Calculated properties

According to r²SCAN+SOC, BaCaZnSb2 (Cmc21) (remark: doubtful: the gap is so narrow that the bands may be inverted) has an electron band mass of 0.28 mₑ.
At the BLYP level, rock salt barium telluride (Fm-3m) (pressure: 1 GPa) shows an electron band mass of 0.36 mₑ.
At the PBEsol level, LaAlTa2O8 (P2/m) (remark: doubtful) shows an electron band mass of 1.00 mₑ.
At the TASK level, NaCl2F (P4/mmm) shows an electron band mass of 0.70 mₑ.
At the r²SCAN level, InAl2P2Bi (Cm) shows an electron band mass of 0.10 mₑ.
At the SCAN level, GaAl4N5 (Imm2) (remark: doubtful) shows an electron band mass of 0.38 mₑ.
According to PBEsol, Na2CdSiS2Se2 (Fmm2) has an electron band mass of 0.22 mₑ.
At the MGGAC level, In4NP2As (P-4m2) shows an electron band mass of 0.06 mₑ.